Calculated properties

crystal & case & method & remark & Φ (with adsorbate) [eV] \\
\hline
bare Al(111) & intact adsorbed Zr(NMe2)4, coverage 0.91 per nm² & r²SCAN on r²SCAN+rVV10 geometries & - & 2.86 \\
bare W(110) & adsorbed product of the step Me* → CH2* + H* (earlier: Me is adsorbed alone), coverage 0.88 per nm² & r²SCAN on r²SCAN+rVV10 geometries & the product may have lower forms & 4.59 \\
clean NiSi(010) surface (indexed in Pnma with b as the shortest axis) & reacted Ta(NMe2)5 (split into C8H24N4Ta (on Ni and Si) and C2H6N (on Ni and Si)), adsorbate coverage of 0.44 per nm² & r²SCAN on r²SCAN+rVV10 geometries & the thin slab distorts; the surface is metastable, as it has a lower form; other products may be lower & 3.33 \\